First-principles data

We ran r²SCAN+rVV10 on BaCdAsF (P4/nmm) and found that its volumetric mass density is 6.21 g cm⁻³, its energy relative to competing phases is -31 meV per atom and its atomization energy per atom is 3.99 eV/atom.

We ran r²SCAN on the (311) surface plane of G-phase Zr6Co7Al16 and found that its γ_surf is 2.17 J/m2.

We ran HSE06 (on a learned potential's structures, which DFT didn't relax again where its forces were small, with any size correction from that potential's own relaxations, and in HSE06's lattice) on monoclinic aluminium niobate and found that its HSE06-calculated migration energy E_m of Cu_i along the easiest route is 0.641 eV.

When the (150) surface plane of Mn5FeCo6 (Cmmm) is calculated with r²SCAN, the γ_surf is 2.34 J/m2.

We ran RPBE on the (11-20) surface plane of BaIr2O6 (R3) and found that its RPBE adsorption energy of O is 1.271 eV, its adsorption energy of OOH calculated with the RPBE functional is 3.22 eV and its difference in adsorption energy (O minus OOH) calculated with the RPBE functional is -1.95 eV.

We ran HSE on CaZnO2 (Pnma) and found that its theoretical smallest valence-to-conduction band separation at the same k-point is 3.77 eV.

We ran r²SCAN on ZrTi2O (Cc) and found that its total magnetic moment per atom is 0.00 Bohr magnetons per atom.

We ran r²SCAN on LaCuSe2 (P21/c) and found that its E_form is -1.55 eV/atom.

When Cu3IO4 (Fm-3m) is calculated with r²SCAN, the bulk modulus K is 151 GPa.

When ZrCu2Si2 (I4/mmm) is calculated with r²SCAN, the volumetric mass density is 6.40 g cm⁻³, the energy relative to competing phases is -16 meV per atom, the atomization energy per atom is 5.06 eV/atom and the DOS at E_F is 0.20 per eV per atom.

When Sr3Ag2Ga9 (Immm) is calculated with r²SCAN, the total magnetic moment per atom is 0.00 Bohr magnetons per atom.

We ran r²SCAN on Hf2V3Co (R-3m) and found that its volume is 15.4 Å3/atom.

When Ba2Sr2Au3 (I2_13) is calculated with r²SCAN, the volume is 34.2 Å3/atom.

We ran r²SCAN on Rh2UO6 (P4_2/mnm) and found that its E_form is -1.99 eV/atom.

When La3ZrO (Pm-3m) is calculated with GGA-PBEsol, the total magnetic moment per atom is 0.00 Bohr magnetons per atom.

When h-TiAl2 (elements: metals) is calculated with r²SCAN, the lowest antisite pair formation energy is 1.61 eV.

We ran DD-RSH-CAM with spin-orbit coupling on SnGe4O9 (C2) and found that its theoretical bandgap difference (lowest direct − fundamental, DD-RSH-CAM) is 0.05 eV.

We ran r²SCAN+U on Mn3WO6 (R-3) and found that its surface oxygen vacancy formation energy is 4.24 eV.

When the (01-12) surface of Zr2Be17 (R-3m) is calculated with r²SCAN+rVV10, the γ_surf is 2.99 J/m2.

When Fe3Pd4 (I4/mmm) is calculated with r²SCAN, the E_form is -0.13 eV/atom.

We ran r²SCAN+rVV10 on CuMgInTe3 (Cm) and found that its m*_DOS,e is 0.13 m_0, its density of states effective mass of holes m_dh is 1.27 m_0, its minimum interband spacing to the next-higher band over near-edge electron states is 1.60 eV, its lightest principal electron mass is 0.13 m_0, its m*_e along the heaviest axis is 0.16 m_0 and its splitting between the spin-up and spin-down conduction band minima is 0.00 eV.

When Li5SbO5 (C2/m) is calculated with r²SCAN+rVV10, the volume is 9.8 Å3/atom.

When Ga2CrTe4 (P-3m1) is calculated with r²SCAN+rVV10, the theoretical band-gap energy is 0.00 eV.

When the (30-31) surface plane of SrNi2Pt3 (P6/mmm) is calculated with r²SCAN, the γ_surf is 1.66 J/m2.